Calculated properties

Crystal & System & Functional & Density of electronic states g(E) within roughly 0.2 eV on either side of the Fermi level [states/eV per atom] & Spin polarization P close to the Fermi level [%] & Highest spin moment of any atom [Bohr magnetons] \\
\hline
MnFeB2 & (100) film, about 7 Å thick (on the ordered crystal's own axes), with Ru for the outermost Fe & DFT-r2SCAN & 0.395 & -23.21 & 2.869 \\